First-principles data

DFT (r2SCAN) predicts that Mg/Zr co-substituted wurtzite GaN with cation-site fractions of 8.33% Mg and 8.33% Zr ((0001) film at +2% biaxial strain, one quasi-random Ga40Mg4Zr4N48 cell) (remark: not checked against measurements) has an ε<sub>⊥</sub>^S (static, E ⊥ c) of 10.84 and a static dielectric tensor component ε<sub>33</sub> at fixed strain of 13.02.